DFT results

r2SCAN meta-GGA run on wurtzite gallium nitride (No. 186), V_Ga–Fe_Ga complex, net spin 3 μB at charge +1 and 2 μB at charge 0 (remark: the spin is unsure; may be a broken-symmetry spin state; such barriers missed their lab check, and real ones can be far lower) finished: classical hole capture barrier at charge 0 from the configuration coordinate diagram = 0.01 eV, nonradiative hole capture barrier in the Marcus approximation, charge state 0 before capture = 0.01 eV